DFT results

formula; system; method; remark; defect-induced shift of the same atom's O K-edge onset [eV]; O K-edge absorption centroid shift relative to the same atom without the defect [eV]
amorphous InGaZnO4 of low density (4.75 g/cm³); "O atom (neighbours Zn at 1.85 Å (which has 3 O), Zn at 1.93 Å (4 O), In at 2.04 Å (4 O); 2.91 Å from the defect) at an O vacancy (charge 0; the missing O was bonded to 1 In and 1 Ga; nearest metals In at 1.6 Å, Ga at 1.6 Å, In at 3.2 Å, Zn at 3.6 Å and Ga at 3.8 Å)"; r2SCAN with half a core hole; "such values missed their lab check; a learned potential made the glass"; -0.04; -0.14